Within r2SCAN meta-GGA, GeLa₂Si₂ (Cmcm) is found to have a width of the photon-energy range with indefinite permittivity of 0.00 eV, a CIELAB chroma C*ab of 9, a color coordinate L* of 74, a redness (a*) of 4, a b* (yellowness/blueness) of 8 and a lowest principal plasma energy of 2.11 eV.
Sb₂Sc₃Se (Immm) was studied in r2SCAN+rVV10, where its width of the photon-energy range with indefinite permittivity equals 0.00 eV, its CIELAB chroma C*ab equals 1, its color coordinate L* equals 68.7, its redness (a*) equals 0.00, its b* (yellowness/blueness) equals -1 and its lowest principal plasma energy equals 3.57 eV.
MgPdSr (P2₁/c) was studied in r2SCAN meta-GGA, where its width of the photon-energy range with indefinite permittivity equals 0.00 eV, its CIELAB chroma C*ab equals 12, its color coordinate L* equals 83, its redness (a*) equals 1, its b* (yellowness/blueness) equals 12 and its lowest principal plasma energy equals 3.61 eV.
Within r2SCAN meta-GGA, Ga₁₆Pd₃Y₄ (P4/mmm) is found to have a width of the photon-energy range with indefinite permittivity of 0.00 eV, a CIELAB chroma C*ab of 1, a color coordinate L* of 83, a redness (a*) of 1, a b* (yellowness/blueness) of 0.0 and a lowest principal plasma energy of 2.45 eV.
GeS₂Sc₄ (Cmcm) was studied in r2SCAN meta-GGA, where its width of the photon-energy range with indefinite permittivity equals 0.00 eV, its CIELAB chroma C*ab equals 2, its color coordinate L* equals 69.1, its redness (a*) equals -1, its b* (yellowness/blueness) equals -1 and its lowest principal plasma energy equals 1.98 eV.
Ba₂In₇Zn (P4mm) was studied in r2SCAN+rVV10, where its width of the photon-energy range with indefinite permittivity equals 0.02 eV, its CIELAB chroma C*ab equals 3, its color coordinate L* equals 82, its redness (a*) equals -1, its b* (yellowness/blueness) equals -3 and its lowest principal plasma energy equals 2.26 eV.
Within r2SCAN meta-GGA, Sc₃Zn₁₁ (Immm) is found to have a width of the photon-energy range with indefinite permittivity of 0.00 eV, a CIELAB chroma C*ab of 6, a color coordinate L* of 78, a redness (a*) of 2, a b* (yellowness/blueness) of 5 and a lowest principal plasma energy of 3.51 eV.
Mo3Sb7 (Im-3m) was studied in r2SCAN meta-GGA, where its width of the photon-energy range with indefinite permittivity equals 0.00 eV, its CIELAB chroma C*ab equals 2, its color coordinate L* equals 77.9, its redness (a*) equals 1, its b* (yellowness/blueness) equals -2 and its lowest principal plasma energy equals 2.32 eV.
Within r2SCAN+rVV10, BaSc2O2 (I4/mmm) is found to have a width of the photon-energy range with indefinite permittivity of 0.00 eV, a CIELAB chroma C*ab of 13, a color coordinate L* of 62, a redness (a*) of 7, a b* (yellowness/blueness) of 11 and a lowest principal plasma energy of 1.70 eV.
OZr₃ (P6₃22) was studied in r2SCAN meta-GGA, where its width of the photon-energy range with indefinite permittivity equals 0.00 eV, its CIELAB chroma C*ab equals 3, its color coordinate L* equals 78, its redness (a*) equals -3, its b* (yellowness/blueness) equals 0.0 and its lowest principal plasma energy equals 1.86 eV.
Within r2SCAN+rVV10, Ti3Mo2 (I4/mmm) is found to have a width of the photon-energy range with indefinite permittivity of 0.00 eV, a CIELAB chroma C*ab of 4, a color coordinate L* of 80, a redness (a*) of 1, a b* (yellowness/blueness) of 4 and a lowest principal plasma energy of 4.66 eV.
HfCoGa5 (P4/mmm) was studied in r2SCAN meta-GGA, where its width of the photon-energy range with indefinite permittivity equals 0.00 eV, its CIELAB chroma C*ab equals 5, its color coordinate L* equals 74.7, its redness (a*) equals 4, its b* (yellowness/blueness) equals -3 and its lowest principal plasma energy equals 3.29 eV.
GeNiSiY (Cmcm) was studied in r2SCAN meta-GGA, where its width of the photon-energy range with indefinite permittivity equals 0.00 eV, its CIELAB chroma C*ab equals 2, its color coordinate L* equals 76, its redness (a*) equals 0.00, its b* (yellowness/blueness) equals 2 and its lowest principal plasma energy equals 3.98 eV.
L12 Pt₃Sc (Pm3̄m) was studied in r2SCAN meta-GGA, where its width of the photon-energy range with indefinite permittivity equals 0.00 eV, its CIELAB chroma C*ab equals 3.4, its color coordinate L* equals 82, its redness (a*) equals -3, its b* (yellowness/blueness) equals -2 and its lowest principal plasma energy equals 4.95 eV.
HfPd₆Sc (P6₃/mmc) was studied in r2SCAN meta-GGA, where its width of the photon-energy range with indefinite permittivity equals 0.00 eV, its CIELAB chroma C*ab equals 6, its color coordinate L* equals 79.6, its redness (a*) equals -2, its b* (yellowness/blueness) equals -5 and its lowest principal plasma energy equals 3.71 eV.
C₅Ta₂Zr₄ (C2/m) was studied in r2SCAN meta-GGA, where its width of the photon-energy range with indefinite permittivity equals 0.00 eV, its CIELAB chroma C*ab equals 5, its color coordinate L* equals 73, its redness (a*) equals 1, its b* (yellowness/blueness) equals 5 and its lowest principal plasma energy equals 3.37 eV.
Within r2SCAN meta-GGA, Co₂Fe (I4/mmm) is found to have a width of the photon-energy range with indefinite permittivity of 0.00 eV, a CIELAB chroma C*ab of 6, a color coordinate L* of 75, a redness (a*) of 6, a b* (yellowness/blueness) of 0.0 and a lowest principal plasma energy of 7.01 eV.
S₂Zr₅ (C2/c) was studied in r2SCAN meta-GGA, where its width of the photon-energy range with indefinite permittivity equals 0.00 eV, its CIELAB chroma C*ab equals 2, its color coordinate L* equals 80, its redness (a*) equals 0.00, its b* (yellowness/blueness) equals 2 and its lowest principal plasma energy equals 1.63 eV.
Within r2SCAN+rVV10, Pd5Ge (C2/m) is found to have a width of the photon-energy range with indefinite permittivity of 0.00 eV, a CIELAB chroma C*ab of 6, a color coordinate L* of 83, a redness (a*) of 0.00, a b* (yellowness/blueness) of 6 and a lowest principal plasma energy of 3.43 eV.
NbVW₂ (Immm) was studied in r2SCAN meta-GGA, where its width of the photon-energy range with indefinite permittivity equals 0.00 eV, its CIELAB chroma C*ab equals 3, its color coordinate L* equals 80.2, its redness (a*) equals 2, its b* (yellowness/blueness) equals 2 and its lowest principal plasma energy equals 6.68 eV.
Within r2SCAN meta-GGA, NdPrSb₂ (R3̄m) is found to have a width of the photon-energy range with indefinite permittivity of 0.00 eV, a CIELAB chroma C*ab of 1, a color coordinate L* of 68, a redness (a*) of 0.00, a b* (yellowness/blueness) of -1 and a lowest principal plasma energy of 2.31 eV.
Within r2SCAN meta-GGA, C40 NbSi₂ is found to have a width of the photon-energy range with indefinite permittivity of 0.00 eV, a CIELAB chroma C*ab of 3, a color coordinate L* of 77, a redness (a*) of -3, a b* (yellowness/blueness) of -1 and a lowest principal plasma energy of 3.10 eV.
FeV₃ (Pm3̄n) was studied in r2SCAN meta-GGA, where its width of the photon-energy range with indefinite permittivity equals 0.00 eV, its CIELAB chroma C*ab equals 4, its color coordinate L* equals 85, its redness (a*) equals 0.00, its b* (yellowness/blueness) equals 4 and its lowest principal plasma energy equals 2.62 eV.
Ho₅Sb₂Tl₂ (Cmce) was studied in r2SCAN meta-GGA, where its width of the photon-energy range with indefinite permittivity equals 0.00 eV, its CIELAB chroma C*ab equals 3, its color coordinate L* equals 68, its redness (a*) equals 2, its b* (yellowness/blueness) equals -1 and its lowest principal plasma energy equals 1.40 eV.
Within r2SCAN meta-GGA, La3Pd7Ge4 (C2/m) is found to have a width of the photon-energy range with indefinite permittivity of 0.00 eV, a CIELAB chroma C*ab of 3, a color coordinate L* of 76, a redness (a*) of -2, a b* (yellowness/blueness) of 2 and a lowest principal plasma energy of 2.33 eV.
Within r2SCAN meta-GGA, Ca₂CuGe₂ (C2/m) is found to have a width of the photon-energy range with indefinite permittivity of 0.02 eV, a CIELAB chroma C*ab of 2, a color coordinate L* of 72.8, a redness (a*) of 0.00, a b* (yellowness/blueness) of -2 and a lowest principal plasma energy of 2.50 eV.
Within r2SCAN+rVV10, Cu₂Ge₂Y (I4/mmm) is found to have a width of the photon-energy range with indefinite permittivity of 0.00 eV, a CIELAB chroma C*ab of 4, a color coordinate L* of 75, a redness (a*) of 4, a b* (yellowness/blueness) of -1 and a lowest principal plasma energy of 4.55 eV.
Fe5Sn2B (I4/mcm) was studied in r2SCAN meta-GGA, where its width of the photon-energy range with indefinite permittivity equals 0.00 eV, its CIELAB chroma C*ab equals 7, its color coordinate L* equals 81, its redness (a*) equals 1, its b* (yellowness/blueness) equals 6 and its lowest principal plasma energy equals 3.52 eV.
Within r2SCAN meta-GGA, Tb2Os2Al (Immm) is found to have a width of the photon-energy range with indefinite permittivity of 0.00 eV, a CIELAB chroma C*ab of 5, a color coordinate L* of 74.9, a redness (a*) of 5, a b* (yellowness/blueness) of 1 and a lowest principal plasma energy of 2.15 eV.
GeNi₂Tm₆ (Immm) was studied in r2SCAN meta-GGA, where its width of the photon-energy range with indefinite permittivity equals 0.00 eV, its CIELAB chroma C*ab equals 3, its color coordinate L* equals 78, its redness (a*) equals 1, its b* (yellowness/blueness) equals 3 and its lowest principal plasma energy equals 1.68 eV.
Within r2SCAN meta-GGA, CuTe₄V₂ (C2/m) is found to have a width of the photon-energy range with indefinite permittivity of 0.00 eV, a CIELAB chroma C*ab of 3, a color coordinate L* of 68, a redness (a*) of 2, a b* (yellowness/blueness) of -1 and a lowest principal plasma energy of 2.32 eV.
Al₃Ba₃Si₂ (P6₃/mmc) was studied in r2SCAN meta-GGA, where its width of the photon-energy range with indefinite permittivity equals 0.00 eV, its CIELAB chroma C*ab equals 5, its color coordinate L* equals 75, its redness (a*) equals 1, its b* (yellowness/blueness) equals -4 and its lowest principal plasma energy equals 2.08 eV.